Simulation summary

r2SCAN predicts that a neutral Ca vacancy in Ca3N2 (space group Ia-3) (Ca-rich) has a formation energy of 4.8 eV.

r2SCAN gives a neutral vacancy on the Sr sublattice in tetragonal SrNi₂P₂ (strontium nickel phosphide) (space group I4/mmm) (Sr-rich conditions) a formation energy of 3.4 eV.

r2SCAN gives a neutral vacancy on the Hf sublattice in CsCl-type HfCo (Hf-rich conditions) (remark: ends as Co on Hf's site beside a vacancy of Co) a formation energy of 3.4 eV.

r2SCAN predicts that a neutral Zn vacancy in eta-MgZn2 (space group P63/mmc) (site 6h at 0.83 0.66 0.25, Zn-rich) has a formation energy of 0.7 eV.

r²SCAN+U predicts that a neutral vacancy on the O sublattice in bixbyite-type Fe₂O₃ (O-rich conditions) has a formation energy of 3.5 eV.

r²SCAN+rVV10 predicts that a neutral vacancy on the Bi sublattice in monoclinic BiSb₇Te₁₂ (space group C2/m) (Bi-rich conditions) has a formation energy of 0.9 eV.

r²SCAN+rVV10 gives a neutral vacancy on the Te sublattice in rhombohedral MgHgTe₂ (magnesium mercury telluride) (space group R3m) (Wyckoff 3a, (x, y, z) = (0, 0, 0.87), Te-rich chemical potentials) a formation energy of 1.8 eV.

r2SCAN gives a neutral vacancy on the vanadium sublattice in C15 TaV₂ (V-rich conditions) a formation energy of 2.6 eV.